- Ba2Ga12Pt7 (#174): r2SCAN meta-GGA plasma frequency 3.56 eV, rms Fermi velocity 5.29 ×10⁵ m/s, resistivity times mean free path 22.0 ×10⁻¹⁶ Ω m², lowest plasma frequency 2.17 eV, highest plasma frequency 5.35 eV, resistivity times mean free path along best axis 10.7 ×10⁻¹⁶ Ω m²
- C2CuNb4S4 (#156): r²SCAN+rVV10 plasma frequency 3.43 eV, rms Fermi velocity 4.94 ×10⁵ m/s, resistivity times mean free path 21.4 ×10⁻¹⁶ Ω m², lowest plasma frequency 0.73 eV, highest plasma frequency 4.17 eV, resistivity times mean free path along best axis 14.5 ×10⁻¹⁶ Ω m²
- BaInNi (#12): r2SCAN meta-GGA plasma frequency 3.04 eV, rms Fermi velocity 4.22 ×10⁵ m/s, resistivity times mean free path 24.4 ×10⁻¹⁶ Ω m², lowest plasma frequency 1.77 eV, highest plasma frequency 4.21 eV, resistivity times mean free path along best axis 13.9 ×10⁻¹⁶ Ω m²
- Ga3IrRu2 (#123): r2SCAN meta-GGA plasma frequency 6.45 eV, rms Fermi velocity 5.98 ×10⁵ m/s, resistivity times mean free path 8.77 ×10⁻¹⁶ Ω m², lowest plasma frequency 5.83 eV, highest plasma frequency 6.74 eV, resistivity times mean free path along best axis 7.90 ×10⁻¹⁶ Ω m²
- Ag4Ti (#87): r2SCAN meta-GGA plasma frequency 2.79 eV, rms Fermi velocity 4.11 ×10⁵ m/s, resistivity times mean free path 27.3 ×10⁻¹⁶ Ω m², lowest plasma frequency 1.94 eV, highest plasma frequency 3.97 eV, resistivity times mean free path along best axis 12.8 ×10⁻¹⁶ Ω m²
- RhTa2Zr2 (#139): r2SCAN meta-GGA plasma frequency 4.43 eV, rms Fermi velocity 3.73 ×10⁵ m/s, resistivity times mean free path 10.3 ×10⁻¹⁶ Ω m², lowest plasma frequency 2.90 eV, highest plasma frequency 5.03 eV, resistivity times mean free path along best axis 8.21 ×10⁻¹⁶ Ω m²
- Cu2Sn2Sr (#139): r2SCAN meta-GGA plasma frequency 5.69 eV, rms Fermi velocity 9.41 ×10⁵ m/s, resistivity times mean free path 14.6 ×10⁻¹⁶ Ω m², lowest plasma frequency 5.26 eV, highest plasma frequency 6.45 eV, resistivity times mean free path along best axis 12.5 ×10⁻¹⁶ Ω m²
- Cu3NiY (#63): r2SCAN meta-GGA plasma frequency 3.95 eV, rms Fermi velocity 3.98 ×10⁵ m/s, resistivity times mean free path 13.6 ×10⁻¹⁶ Ω m², lowest plasma frequency 3.52 eV, highest plasma frequency 4.38 eV, resistivity times mean free path along best axis 11.8 ×10⁻¹⁶ Ω m²
- Al4CuFe3 (#123): r2SCAN meta-GGA plasma frequency 3.20 eV, rms Fermi velocity 3.14 ×10⁵ m/s, resistivity times mean free path 16.9 ×10⁻¹⁶ Ω m², lowest plasma frequency 2.05 eV, highest plasma frequency 3.65 eV, resistivity times mean free path along best axis 13.7 ×10⁻¹⁶ Ω m²
- Au2CoLa6N (#14): r2SCAN meta-GGA plasma frequency 1.76 eV, rms Fermi velocity 1.85 ×10⁵ m/s, resistivity times mean free path 32.1 ×10⁻¹⁶ Ω m², lowest plasma frequency 1.63 eV, highest plasma frequency 1.89 eV, resistivity times mean free path along best axis 27.3 ×10⁻¹⁶ Ω m²
- VSb (vanadium antimonide) (#51): r²SCAN+rVV10 plasma frequency 3.08 eV, rms Fermi velocity 3.35 ×10⁵ m/s, resistivity times mean free path 19.0 ×10⁻¹⁶ Ω m², lowest plasma frequency 2.33 eV, highest plasma frequency 3.59 eV, resistivity times mean free path along best axis 15.6 ×10⁻¹⁶ Ω m²
- orthorhombic AlPdTb: r2SCAN meta-GGA plasma frequency 3.47 eV, rms Fermi velocity 4.55 ×10⁵ m/s, resistivity times mean free path 20.3 ×10⁻¹⁶ Ω m², lowest plasma frequency 2.78 eV, highest plasma frequency 3.97 eV, resistivity times mean free path along best axis 16.8 ×10⁻¹⁶ Ω m²
- InPd14Pt (#38): r2SCAN meta-GGA plasma frequency 4.09 eV, rms Fermi velocity 2.73 ×10⁵ m/s, resistivity times mean free path 10.2 ×10⁻¹⁶ Ω m², lowest plasma frequency 3.25 eV, highest plasma frequency 4.46 eV, resistivity times mean free path along best axis 8.84 ×10⁻¹⁶ Ω m²
- CS4Sc8 (#166): r2SCAN meta-GGA plasma frequency 1.52 eV, rms Fermi velocity 2.05 ×10⁵ m/s, resistivity times mean free path 49.1 ×10⁻¹⁶ Ω m², lowest plasma frequency 1.42 eV, highest plasma frequency 1.68 eV, resistivity times mean free path along best axis 39.6 ×10⁻¹⁶ Ω m²
- Ca6NPt2 (#14): r2SCAN meta-GGA plasma frequency 2.01 eV, rms Fermi velocity 2.98 ×10⁵ m/s, resistivity times mean free path 39.1 ×10⁻¹⁶ Ω m², lowest plasma frequency 1.75 eV, highest plasma frequency 2.42 eV, resistivity times mean free path along best axis 29.4 ×10⁻¹⁶ Ω m²
- MnCu3 (I4/mmm): r2SCAN meta-GGA plasma frequency 4.56 eV, rms Fermi velocity 6.12 ×10⁵ m/s, resistivity times mean free path 15.2 ×10⁻¹⁶ Ω m², lowest plasma frequency 2.74 eV, highest plasma frequency 5.23 eV, resistivity times mean free path along best axis 11.5 ×10⁻¹⁶ Ω m²
- Hf2Ir (#140): r2SCAN meta-GGA plasma frequency 3.50 eV, rms Fermi velocity 3.23 ×10⁵ m/s, resistivity times mean free path 14.6 ×10⁻¹⁶ Ω m², lowest plasma frequency 3.15 eV, highest plasma frequency 3.67 eV, resistivity times mean free path along best axis 13.5 ×10⁻¹⁶ Ω m²
- BiMg8Pd2 (#12): r2SCAN meta-GGA plasma frequency 4.70 eV, rms Fermi velocity 6.88 ×10⁵ m/s, resistivity times mean free path 16.3 ×10⁻¹⁶ Ω m², lowest plasma frequency 4.23 eV, highest plasma frequency 5.17 eV, resistivity times mean free path along best axis 14.0 ×10⁻¹⁶ Ω m²
- GaIr2Mg3Y3 (#189): r2SCAN meta-GGA plasma frequency 3.39 eV, rms Fermi velocity 4.47 ×10⁵ m/s, resistivity times mean free path 20.2 ×10⁻¹⁶ Ω m², lowest plasma frequency 2.67 eV, highest plasma frequency 4.50 eV, resistivity times mean free path along best axis 11.4 ×10⁻¹⁶ Ω m²
- Ba2InNi (#8): r²SCAN+rVV10 plasma frequency 2.29 eV, rms Fermi velocity 3.04 ×10⁵ m/s, resistivity times mean free path 32.4 ×10⁻¹⁶ Ω m², lowest plasma frequency 1.43 eV, highest plasma frequency 2.78 eV, resistivity times mean free path along best axis 22.7 ×10⁻¹⁶ Ω m²
- AlCaY2 (#123): r2SCAN meta-GGA plasma frequency 2.99 eV, rms Fermi velocity 3.83 ×10⁵ m/s, resistivity times mean free path 22.6 ×10⁻¹⁶ Ω m², lowest plasma frequency 2.81 eV, highest plasma frequency 3.07 eV, resistivity times mean free path along best axis 22.4 ×10⁻¹⁶ Ω m²
- AuCuSc2 (#225): r2SCAN meta-GGA plasma frequency 4.85 eV, rms Fermi velocity 5.33 ×10⁵ m/s, resistivity times mean free path 11.4 ×10⁻¹⁶ Ω m²
- As2La4Sn (#122): r²SCAN+rVV10 plasma frequency 1.83 eV, rms Fermi velocity 2.05 ×10⁵ m/s, resistivity times mean free path 32.5 ×10⁻¹⁶ Ω m², lowest plasma frequency 1.69 eV, highest plasma frequency 2.07 eV, resistivity times mean free path along best axis 26.6 ×10⁻¹⁶ Ω m²
- Au4BaSr2 (#122): r2SCAN meta-GGA plasma frequency 2.32 eV, rms Fermi velocity 4.00 ×10⁵ m/s, resistivity times mean free path 38.9 ×10⁻¹⁶ Ω m², lowest plasma frequency 2.29 eV, highest plasma frequency 2.38 eV, resistivity times mean free path along best axis 38.7 ×10⁻¹⁶ Ω m²